Calculated properties

## KMgScN2 (P-4m2), In substituting for Mg, 1 in 8
MACE-MPA-0 (machine-learned potential) results
substitution energy: 1.73 eV

## TiMoS2Se2 (P3m1, no. 156), substitutional Sb impurity at the Se site (Sb_Se) (next to 3 Ti), 1 in 8
rev-vdW-DF2 results
substitution energy: 1.32 eV

## NbWSe3Te (P3m1, no. 156), substitutional In impurity at the Nb site (In_Nb), 1 in 4
rev-vdW-DF2 results
remark: doubtful: it includes the strain energy of another functional's geometry
substitution energy: 2.77 eV

## CuAu-ordered In0.5Ga0.5P (P-4m2, no. 115), substitutional Sn impurity at the In site (Sn_In), 1 in 8
GGA-PBE results
substitution energy: 1.18 eV